Computed values

| crystal | symmetry | functional | average Bader volume of Ba [Å^3] | average Bader volume of Pd [Å^3] | average Bader volume of H [Å^3] |
|---|---|---|---|---|---|
| Ba2H4Pd | Pnma, no. 62 | r²SCAN | 27.3 | 23.6 | 10.0 |